We ran DFT-LDA on orthorhombic ordered Sb₂Se₁.₅S₁.₅ (Pmn2₁) and found that its effective mass of electrons is 0.48 m0. We ran SCAN on monoclinic YAl₃PN₃ (Cm) and found that its effective mass of electrons is 0.36 m0. We ran GGA-PBEsol on monoclinic Al₄In₂PAs₅ (Pm) and found that its effective mass of electrons is 0.10 m0. When monoclinic HfGeO₄ (P2/c) is calculated with SCAN, the effective mass of electrons is 0.53 m0. When an isolated sheet of hexagonal BN (P-6m2) (3 layers) is calculated with rev-vdW-DF2, the effective mass of electrons is 0.52 m0. We ran GGA-PBE on cubic ordered Al₀.₇₅Ga₀.₂₅P (P-43m) (remark: doubtful) and found that its effective mass of electrons is 0.42 m0. We ran PBEsol+D3(BJ) on triclinic La₈O₄Se₇S (P1) (remark: doubtful) and found that its effective mass of electrons is 1.41 m0. We ran DFT-LDA on cubic RbCdCl₃ (Pm-3m) and found that its effective mass of electrons is 0.24 m0. We ran RPBE on orthorhombic BPC₂ (P222₁) and found that its effective mass of electrons is 0.39 m0. When rhombohedral ordered Ga₀.₈Al₀.₂Sb (R3m) is calculated with PBE+D3, the effective mass of electrons is 0.02 m0. When monoclinic Y₂Bi₂Se₃Te₃ (Cm) is calculated with DFT-LDA, the effective mass of electrons is 0.19 m0. We ran vdW-DF-cx on triclinic ordered NbBr₁.₅Cl₂.₅ (P1) and found that its effective mass of electrons is 1.71 m0. We ran GGA-PBE on trigonal CdHgZnS₃ (P3m1) and found that its effective mass of electrons is 0.07 m0. When BiSbI6 (R3) is calculated with PBE+D3, the effective mass of electrons is 0.49 m0. When an isolated sheet of orthorhombic SnGeSSe (Pmc2₁) (2 layers) is calculated with DFT-LDA, the effective mass of electrons is 0.48 m0. When Cs2AlGaS4 (C2) is calculated with r²SCAN, the effective mass of electrons is 0.39 m0. We ran GGA-PBEsol on InGa5P3Sb2As (Pm) (remark: doubtful: the gap is so narrow that the bands may be inverted) and found that its effective mass of electrons is 0.04 m0. When cubic CsRbPtCl₆ (F-43m) is calculated with r²SCAN, the effective mass of electrons is 0.96 m0. When Sb4SSe3Te2 (Cm) is calculated with DFT-LDA (remark: doubtful), the effective mass of electrons is 0.53 m0. When In4AlP3As2 (R3m) is calculated with DFT-LDA, the effective mass of electrons is 0.04 m0. When rhombohedral Mg₂CdZn₂S₅ (R3m) is calculated with GGA-PBE, the effective mass of electrons is 0.20 m0. When monoclinic ZnTiO₃ (C2/m) is calculated with GGA-PBE (remark: doubtful), the effective mass of electrons is 1.10 m0. When In2GaAlO6 (Cm) is calculated with GGA-PBE, the effective mass of electrons is 0.22 m0. When an isolated sheet of monoclinic WMoS₂Se₂ (Cm) (2 layers) is calculated with r2SCAN+D3(BJ), the effective mass of electrons is 0.46 m0. When triclinic P₂S₃ (P-1) is calculated with DFT-LDA (remark: doubtful), the effective mass of electrons is 0.93 m0. We ran PBE+D3(BJ) on orthorhombic ordered Cs₀.₅Rb₀.₅O (Imm2) and found that its effective mass of electrons is 0.61 m0. When Sn3ZnO4 (Pmm2) is calculated with r2SCAN+D3(BJ), the effective mass of electrons is 0.47 m0. We ran GGA-PBE on rhombohedral CsLaNF (R3m) and found that its effective mass of electrons is 0.70 m0. When tetragonal CdInGaSe₄ (I-4) is calculated with GGA-PBE, the effective mass of electrons is 0.12 m0. When a sheet of Hf2S3Se (Cm) (1 layer) is calculated with DFT-LDA, the effective mass of electrons is 0.36 m0. When W3S4Se2 (Cm) is calculated with PBE+D3(BJ) (remark: doubtful), the effective mass of electrons is 0.52 m0. When ilmenite-type KSbO₃ is calculated with GGA-PBE, the effective mass of electrons is 0.45 m0.